DFT results

beta-Si3N4 (P63/m, no. 176), Pd_Si, charge +1, spin 1/2, about Cs symmetry by DD-PBE0 on HSE06 geometries -> sum of N atomic spin populations 0.63 electrons, sum of Pd atomic spin populations 0.34 electrons, sum of Si atomic spin populations 0.03 electrons